DFT results

Formula & Space group & Method & ⟨d$_{NN}$⟩ (V site, 12-fold coordination) [angstrom] \\
\hline
Pd5 Pt3 V4 & C2 & r2SCAN & 2.716 \\